Computed values

## trigonal Ba3Mg2Cu2Sb4 (No. 164), Sn at the Sb position (Sn_Sb) (4-fold site), 1 out of 16
r²SCAN results
substitution energy: 1.65 eV

## tetragonal Pt3Al (No. 127), Na at the Al position (Na_Al), 1 out of 8
r²SCAN+SOC results
remark: doubtful: it includes the strain energy of another functional's geometry
substitution energy: 2.70 eV

## tetragonal ordered Cd0.5Zn0.5Te (No. 115), Mn at the Zn position (Mn_Zn), 1 out of 8
r²SCAN+rVV10 results
substitution energy: -0.08 eV

## orthorhombic CuInHfSe4 (No. 74), Zn at the Cu position (Zn_Cu), 1 out of 4
r²SCAN results
substitution energy: -0.39 eV

## rhombohedral LaZr4Se8 (No. 166), Ti at the Zr position (Ti_Zr) (site 2 of 2), 1 out of 16
r²SCAN results
substitution energy: 0.82 eV

## cubic Ti3AuC (No. 221), Hf at the Ti position (Hf_Ti), 1 out of 21
PET-OMat-S (machine-learned potential) results
substitution energy: 0.14 eV

## triclinic Ca2AlGeAs (No. 2), Pb at the As position (Pb_As), 1 out of 6
PET-OMat-S (machine-learned potential) results
substitution energy: 2.29 eV

## LaF3 (P-3c1), Cl substituting for F (next to 6 F and 3 La), 1 in 54
r²SCAN+rVV10 results
substitution energy: 3.04 eV

## monoclinic BaAg2SnS2Se2 (No. 5), Te at the Se position (Te_Se), 1 out of 8
rMS-RPBEl results
remark: doubtful: it includes the strain energy of another functional's geometry
substitution energy: 0.39 eV

## orthorhombic Sr2ZnS3 (No. 62), Bi at the Zn position (Bi_Zn), 1 out of 8
HSE results
remark: doubtful: it includes the strain energy of another functional's geometry
substitution energy: 3.99 eV

## rhombohedral Pd3Bi3Sb (No. 148), Au at the Bi position (Au_Bi), 1 out of 12
HSE results
remark: doubtful: it includes the strain energy of another functional's geometry
substitution energy: 0.38 eV

## La2AgBi (P4/mmm), Cd substituting for Ag, 1 in 8
OFR2 results
remark: doubtful: it includes the strain energy of another functional's geometry
substitution energy: -0.21 eV

## rock salt barium monoxide (No. 225), Cs at the Ba position (Cs_Ba), 1 out of 27
GGA-PBEsol results
remark: doubtful
substitution energy: 3.59 eV

## monoclinic CaPtAl4 (No. 11), Zn at the Al position (Zn_Al) (4-fold site), 1 out of 16
WC results
remark: doubtful: it includes the strain energy of another functional's geometry
substitution energy: 0.53 eV

## monoclinic ordered NbAs0.5P0.5 (No. 7), Ti at the Nb position (Ti_Nb) (next to 1 As and 5 P), 1 out of 16
r²SCAN results
remark: doubtful: it includes the strain energy of another functional's geometry
substitution energy: 0.10 eV

## tetragonal Pb3SnSe2Te2 (No. 99), Ag at the Sn position (Ag_Sn), 1 out of 4
MACE-MPA-0 (machine-learned potential) results
remark: doubtful: it includes the strain energy of another functional's geometry
substitution energy: 0.62 eV

## triclinic Ge7S3SeTe3 (No. 1), Sb at the Ge position (Sb_Ge) (next to 1 S and 2 Se), 1 out of 14
GGA-PBEsol results
remark: doubtful
substitution energy: 0.32 eV

## tetragonal RuCu3Zn4 (No. 123), Ag at the Zn position (Ag_Zn), 1 out of 16
HSE results
substitution energy: 0.71 eV

## In2Ga2As3Sb (Pmm2), Hg substituting for Ga (next to 4 As), 1 in 8
r²SCAN results
substitution energy: 1.14 eV

## Sc2Cu4Ga3Al (P-4m2), Zn substituting for Cu (site 1 of 3), 1 in 16
GGA-PBEsol results
substitution energy: -0.09 eV

## monoclinic ordered Hf0.5Zr0.5Ga (No. 9), Pb at the Ga position (Pb_Ga) (next to 2 Ga, 3 Hf and 4 Zr), 1 out of 16
GGA-PBEsol results
substitution energy: 1.39 eV

## TiNi2Sn (Fm-3m), Sb substituting for Sn, 1 in 8
GGA-PBEsol results
substitution energy: 0.23 eV

## cubic NiAl7 (No. 225), Cu at the Ni position (Cu_Ni), 1 out of 4
r²SCAN results
substitution energy: 0.57 eV

## B2 RuAl (Pm-3m), Li substituting for Al, 1 in 16
HSE results
substitution energy: 3.20 eV